Q: What does DFT (r2SCAN) give for an O atom (bonded to 1 In and 3 Zn; 3.27 Å from the defect) at interstitial H (charge +1; as a hydroxyl; nearest metals In at 2.5 Å, In at 2.6 Å, In at 2.7 Å, Zn at 2.9 Å and Ga at 3.2 Å) in low-density a-InGaZnO4 (ρ = 4.75 g/cm³) (remark: such values missed their lab check; a learned potential made the glass)?
A: The NQCC C_Q for ¹⁷O is 3.14 MHz and the EFG asymmetry parameter η is 0.23.